r²SCAN-D4//PBE0-D3(BJ) run on the gas-phase reaction SnH2Me2 → SnHMe2 + H finished: DH_298 (bond dissociation enthalpy) = 307.9 kJ mol⁻¹